Computed values

Within r2SCAN molecular dynamics, the recoil ejection of H from the surface of H/Cu(111) at a coverage of 27.3 atoms/nm² (outermost H atom with 3 H-Cu bonds to the surface, 2.684 eV recoil along the outward surface normal, 0.66 nm² cell, 0 K, single trajectory) (remark: may be off, as the trajectory didn't conserve energy well) is found to have a H rise (t = 2.45 fs) of 0.54 Å, a H rise (t = 5.42 fs) of 1.06 Å, a H rise (t = 9.63 fs) of 1.57 Å, a H rise (t = 15.15 fs) of 2.05 Å and a H rise (t = 21.57 fs) of 2.51 Å.
The recoil ejection of H from the surface of hydroxylated m-HfO2 (001) bearing 7.6 bridge-bonded OH groups per nm² (T = 0 K, cell area A = 1.06 nm², E_recoil = 6.641 eV, outward and ⊥ surface, outermost H bound to 1 surface O, single trajectory) was studied in r2SCAN molecular dynamics, where its H rise (t = 1.57 fs) equals 0.53 Å, its H rise (t = 3.53 fs) equals 1.04 Å, its H rise (t = 6.69 fs) equals 1.54 Å, its H rise (t = 11.82 fs) equals 2.03 Å and its H rise (t = 17.66 fs) equals 2.55 Å.
The recoil ejection of H from the surface of initially bare Si(100), with buckled dimers (p(2×2)), then modified (added HF: 3.4 per nm²) (kick along the outward normal to the H atom, which has 1 H-Si bond to the surface and lies 0.08 Å below the highest atom, 1.18 nm² cell at 0 K, one trajectory after a recoil of 3.698 eV) was studied in r2SCAN molecular dynamics, where its H rise (t = 2.14 fs) equals 0.53 Å, its H rise (t = 4.97 fs) equals 1.05 Å, its H rise (t = 9.25 fs) equals 1.56 Å and its H rise (t = 15.4 fs) equals 2.05 Å.